Simulation summary

Calculations on Ca2Cu5Zn4 (space group Fmmm) with r²SCAN yield a 44 component of the elastic stiffness tensor in Voigt notation of 29.9 GPa, a 55 component of the elastic stiffness tensor in Voigt notation of 49.7 GPa and a 66 component of the elastic stiffness tensor in Voigt notation of 28.0 GPa.

Calculations on C₂₀H₃₄N₄O₈Pd (space group P-1) with r²SCAN+rVV10 yield a [111]-direction electron mass of 35 m0.

Calculations on CrTeSe₄ (space group P2/m) with r²SCAN+rVV10 yield a Bader partial charge averaged over Cr sites of 1.25 e, a Bader partial charge averaged over Te sites of 0.91 e and a Bader partial charge averaged over Se sites of -0.54 e.

With r²SCAN, we obtain for Ca₂AgAl₃ (space group P6₃/mmc) an EFG tensor eigenvalue V_zz for Al of 0.94 ×10²¹ V/m², an electric field gradient asymmetry η at the aluminum nucleus of 0.01, a magnitude of the Al quadrupole coupling constant of 3.34 MHz and a highest Al NQR frequency of 1.00 MHz.